| formula | symmetry | case | theory | remark | result |
|---|---|---|---|---|---|
| Li3Pb | Fm-3m | - | PBE | - | DOS near EF (about ±0.2 eV) 0.327 states/eV per atom; average vF 8.219 10⁵ m/s |
| AuCu₃Sn₄ | P2/m | - | LDA | doubtful: the k-mesh, or the interpolation on it, may be too coarse | DOS near EF (about ±0.2 eV) 0.323 states/eV per atom |
| PdNi5Sn2 | Pmm2 | - | rSCAN | - | DOS near EF (about ±0.2 eV) 0.612 states/eV per atom |
| beta-cobalt aluminide | - | - | revPBE | - | DOS near EF (about ±0.2 eV) 0.463 states/eV per atom; average vF 3.003 10⁵ m/s |
| AgHf₂Sb₃ | P4̄m2 | - | PBEsol | - | DOS near EF (about ±0.2 eV) 0.490 states/eV per atom; Voigt–Reuss–Hill shear modulus 44.43 GPa; Hill Young's modulus EH 116.7 GPa; elastic tensor component C11 147.2 GPa; elastic tensor component C12 97.19 GPa; elastic tensor component C13 68.93 GPa |
| nickel monosilicide | Pmmn | uniaxially strained by +1.2% along [010] | r2SCAN | - | DOS near EF (about ±0.2 eV) 0.256 states/eV per atom; average vF 6.011 10⁵ m/s; strain-induced change in total energy 0.516 meV atom⁻¹; σ (uniaxial, tension positive) 0.955 GPa |
| C16 Zr₂Ni | - | - | TPSS | - | DOS near EF (about ±0.2 eV) 1.078 states/eV per atom |
| MnFePd₆ | P4/mmm | with the lattice vectors of MnFeNi₆ | PBEsol | - | DOS near EF (about ±0.2 eV) 0.739 states/eV per atom; spin polarization near EF 0.92 %; highest spin moment of any atom 3.315 μB |